DFT results

With r²SCAN, we obtain for a Ga atom (bonded to 4 O; 2.99 Å from the defect) at an O vacancy with one H 2.2 Å away (charge -1; as H on metal; the missing O was bonded to 2 Ga and 2 Zn; the metals nearest to the vacant site are Ga at 1.4 Å, Ga at 1.6 Å, Zn at 2.1 Å, Zn at 2.6 Å and Zn at 2.7 Å) in amorphous gallium-zinc oxide (1:1 Ga:Zn) (remark: such values missed their lab check; a learned potential made the glass; metals trap two of the electrons) a ⁷¹Ga quadrupole coupling constant (C_Q) of -18.2 MHz and an EFG asymmetry parameter η of 0.48.